Calculated properties

r²SCAN predicts that a Ga atom (bonded to 5 O; to 4 O without the defect; 3.21 Å from the defect) at an O vacancy (charge 0; the missing O was bonded to 3 Ga; nearest metals Ga at 1.5 Å, Ga at 1.5 Å, Ga at 2.4 Å, Ga at 3.0 Å and Ga at 3.0 Å) in In-Ga-O in the amorphous phase (In:Ga at. ratio 1:2) (remark: such values missed their lab check; a learned potential made the glass) has a ⁷¹Ga NMR quadrupolar coupling parameter C_Q of -20.1 MHz and a quadrupolar asymmetry parameter ηQ of 0.26.
HSE06 on r2SCAN geometries predicts that a Ga atom (bonded to 4 O; 2.60 Å from the defect) at interstitial H (charge -1; as a hydroxyl; nearest metals Zn at 2.4 Å, Ga at 2.4 Å, Ga at 2.4 Å, Zn at 2.5 Å and Ga at 2.6 Å) in amorphous Ga-Zn oxide (Ga:Zn = 2:1) (remark: such values missed their lab check; a learned potential made the glass; metals trap two of the electrons; includes a lasting rearrangement of the glass) has a ⁷¹Ga NMR quadrupolar coupling parameter C_Q of -19.7 MHz.
r²SCAN predicts that a Ga atom (bonded to 4 O at 1.80 to 1.92 Å) in Ga-Zn-O in the amorphous phase (Ga:Zn at. ratio 5:1) (undefected host, quenched structure no. 6) (remark: such values missed their lab check; a learned potential made the glass) has a ⁷¹Ga NMR quadrupolar coupling parameter C_Q of -28.4 MHz and a quadrupolar asymmetry parameter ηQ of 0.39.
r²SCAN gives a Ga atom (bonded to 4 O; to 5 O without the defect; 2.95 Å from the defect) at an O vacancy with two H 4.2 and 7.2 Å away (charge +2; as one H on metal and a hydroxyl; the missing O was bonded to 3 Ga; the metals nearest to the vacant site are Ga at 1.9 Å, Ga at 2.2 Å, Ga at 2.3 Å, Ga at 3.0 Å and Ga at 3.0 Å) in In-Ga-O in the amorphous phase (In:Ga at. ratio 1:5) (remark: such values missed their lab check; a learned potential made the glass) a ⁷¹Ga NMR quadrupolar coupling parameter C_Q of 22.9 MHz and a quadrupolar asymmetry parameter ηQ of 0.84.
LAK on r2SCAN geometries predicts that a Ga atom (bonded to 5 O; to 6 O without the defect; 1.75 Å from the defect) at an O vacancy (charge 0; the missing O was bonded to 3 Ga; nearest metals Ga at 1.6 Å, Ga at 1.7 Å, Ga at 1.8 Å, Ga at 3.2 Å and Ga at 3.4 Å) in amorphous-phase Ga2O3 (remark: such values missed their lab check; a learned potential made the glass) has a ⁷¹Ga NMR quadrupolar coupling parameter C_Q of -9.8 MHz.
HSE06 on r2SCAN geometries gives a Ga atom (bonded to 5 O at 1.86 to 2.06 Å) in amorphous multicomponent oxide with In, Ga and Zn cations in a mole ratio of 1:4:1 (undefected host, quenched structure no. 4) (remark: such values missed their lab check; a learned potential made the glass) a ⁷¹Ga NMR quadrupolar coupling parameter C_Q of -12.8 MHz.
r²SCAN gives a Ga atom (bonded to 4 O at 1.79 to 1.92 Å) in amorphous multicomponent oxide with In, Ga and Zn cations in a mole ratio of 1:2:1 (undefected host, quenched structure no. 5) (remark: such values missed their lab check; a learned potential made the glass) a ⁷¹Ga NMR quadrupolar coupling parameter C_Q of -20.2 MHz and a quadrupolar asymmetry parameter ηQ of 0.80.
r²SCAN predicts that a Ga atom (bonded to 4 O at 1.82 to 1.89 Å) in Ga-Zn-O in the amorphous phase (Ga:Zn at. ratio 1:1) (undefected host, quenched structure no. 5) (remark: such values missed their lab check; a learned potential made the glass) has a ⁷¹Ga NMR quadrupolar coupling parameter C_Q of 14.4 MHz and a quadrupolar asymmetry parameter ηQ of 0.64.
HSE06 on r2SCAN geometries predicts that a Ga atom (neighbours O at 1.86, 1.87 and 1.89 Å; H at 1.53 Å; nearest metal Zn at 2.86 Å; 1.53 Å from the defect) at an O vacancy holding one H (charge -1; as H on metal; the missing O was bonded to 2 Ga and 1 Zn; nearest metals Ga at 1.6 Å, Zn at 1.7 Å, Ga at 1.9 Å, Ga at 2.9 Å and Zn at 3.4 Å) in amorphous multicomponent oxide with In, Ga and Zn cations in a mole ratio of 1:3:2 (remark: such values missed their lab check; a learned potential made the glass; it may ionize in a larger cell; metals trap two of the electrons, and in HSE06 such forms are almost never as stable as charge +1) has a ⁷¹Ga NMR quadrupolar coupling parameter C_Q of -32.8 MHz and a quadrupolar asymmetry parameter ηQ of 0.52.
r²SCAN predicts that a Ga atom (with a share of the trapped electrons; neighbours O at 1.85, 1.90 and 1.92 Å; nearest metal Ga at 3.06 Å; 1.7 Å from the defect) at an O vacancy (charge 0; the missing O was bonded to 2 In and 2 Ga; nearest metals Ga at 1.7 Å, In at 2.3 Å, Ga at 2.4 Å, In at 2.5 Å and Ga at 3.5 Å) in In-Ga-O in the amorphous phase (In:Ga at. ratio 3:1) (remark: such values missed their lab check; a learned potential made the glass; the structure isn't a minimum in HSE06; it may ionize in a larger cell) has a ⁷¹Ga NMR quadrupolar coupling parameter C_Q of 10.2 MHz and a quadrupolar asymmetry parameter ηQ of 0.43.